DFT results

We ran optB88-vdW//r²SCAN+rVV10 on the reaction Hf(NO3)4 → Hf(NO3)3* + NO3* at a full inhibitor layer of acetic acid (bound by AcOH + OH* → C2H3O2* + H2O; 6.7 per nm²), less one molecule per cell, on amorphous HfO2 with 6.7 OH per nm² (1.19 nm² cell) (remark: not checked against measurements; one patch of a glass that a learned potential made) and found that its ΔE_r for forming the adsorbed products from the non-interacting reactants is -0.53 eV.
When the reaction [C7H8N]* + Ru(EtCp)2 → EtCp* + [C7H8N]Ru(EtCp) (Ru(EtCp)2 = bis(ethylcyclopentadienyl)ruthenium) at a full inhibitor layer of p-toluidine (bound by toluidine → C7H8N* + ½ H2; 5.6 per nm²), less one molecule per cell, on TiN (100), bare (supercell area 1.78 nm², p_gas = 10 Pa) is calculated with transition-state theory on rev-vdW-DF2//r²SCAN+rVV10 (remark: not checked against measurements; a surface atom is drawn up, over an unknown barrier; an inhibitor lifts off the surface, over an unknown barrier; from a constrained structure, not a true saddle; its electronic state is in doubt; with estimated vibrations), the decadic logarithm of the rate coefficient in s⁻¹ for reaction out of the adsorbed state at 250 °C is -54.9.
We ran r²SCAN+rVV10 on MoO2Br2 adsorbed on a full inhibitor layer of aniline (bound by aniline → C6H6N* + ½ H2; 2.7 per nm²) on clean W(110) (lateral cell area: 1.48 nm²) and found that its minimum Mo(molecule)–N(inhibitor) distance is 2.15 angstrom, its closest approach of the molecule's O to any surface W atom is 1.91 angstrom, its precursor Mo height relative to the top of the undisturbed layer (highest heavy atom) is -1.0 angstrom and its net Bader charge of the adsorbed molecule is -0.80 e.
We ran transition-state theory on optB88-vdW//r²SCAN+rVV10 on the reaction Ru(EtCp)2 → Ru(EtCp)* + EtCp* (Ru(EtCp)2 = bis(ethylcyclopentadienyl)ruthenium) at a full inhibitor layer of aniline (bound by aniline → C6H6N* + ½ H2; 3.3 per nm²) on clean Ru(10-10) (supercell area 0.92 nm², p_gas = 10 Pa) (remark: not checked against measurements; crowded by its periodic images; from a constrained structure, not a true saddle; its electronic state is in doubt; r2SCAN+rVV10's magnetism here may be an artefact; the inhibitors move aside, over an unknown barrier; with estimated vibrations) and found that its decadic logarithm of the rate coefficient in s⁻¹ for reaction out of the adsorbed state at 250 °C is -39.9.
We ran transition-state theory on rev-vdW-DF2//r²SCAN+rVV10 on tetrakis(ethylmethylamido)hafnium adsorbed on α-cristobalite SiO2(101) with 4.9 Si-H per nm² (1.63 nm² cell, gas at 10 Pa) (remark: not checked against measurements) and found that its log10 of the equilibrium fractional coverage by the intact molecule at 250 °C, ignoring reactions is -9.9.